Computed values

hydroxylated (-111) surface of monoclinic HfO2 with terminal and bridging OH coverages of 2.3 and 2.3 nm⁻², respectively, reaction O-H* + HfCl4 → O-HfCl3* + HCl, A = 1.31 nm², P = 10 Pa
functional: transition-state theory on rev-vdW-DF2//r2SCAN+rVV10
remark: not checked against measurements; with estimated vibrations
Arrhenius desorption energy E_des of the gaseous product, T = 250 °C: 0.50 eV
log10 k in s⁻¹ for the product desorption step at 250 °C: 11.6

amorphous Si3N4 with 4.3×10¹⁴ cm⁻² NH2 and 4.3×10¹⁴ cm⁻² NH, reaction N-H* + MoCl5 → N-MoCl4* + HCl at a full inhibitor layer of acetic acid (bound by AcOH + NH2* → C2H3O2* + NH3; 4.3 per nm²), less one molecule per cell,, A = 1.16 nm², P = 10 Pa
functional: transition-state theory on r2SCAN+rVV10
remark: not checked against measurements; its edge-sharing tetrahedra may be unusually reactive; one patch of a glass that a learned potential made; the by-product is still bonded; the slab has a lower form; with estimated vibrations
Arrhenius desorption energy E_des of the gaseous product, T = 400 °C: 0.60 eV
log10 of the frequency factor for desorption of the gaseous product in s⁻¹ at 400 °C: 16.0
log10 k in s⁻¹ for the product desorption step at 400 °C: 11.5

amorphous SiO2 with 4.1 OH per nm², carrying the product of O-H* + Ru(dmpd)2 → O-Ru(dmpd)* + Hdmpd, reaction Ru(dmpd)* + H2 → RuH* + Hdmpd, 1.45 nm² cell, gas at 10 Pa
functional: transition-state theory on optB88-vdW//r2SCAN+rVV10
remark: not checked against measurements; one patch of a glass that a learned potential made; the precursor's own reaction is doubtful; the slab has a lower form
Arrhenius desorption energy E_des of the gaseous product, T = 250 °C: 2.98 eV
log10 k in s⁻¹ for the product desorption step at 250 °C: -8.0

amorphous Al2O3 surface with an OH density of 7.2 nm⁻², reaction O-H* + Hf(OtBu)4 → O-Hf(OtBu)3* + tBuOH (Hf(OtBu)4 = tetrakis(tert-butoxo)hafnium), A = 2.22 nm², P = 10 Pa
functional: transition-state theory on optB88-vdW//r2SCAN+rVV10
remark: not checked against measurements; one patch of a glass that a learned potential made; other bonds change too; the slab has a lower form
Arrhenius desorption energy E_des of the gaseous product, T = 250 °C: 0.71 eV
log10 k in s⁻¹ for the product desorption step at 250 °C: 12.2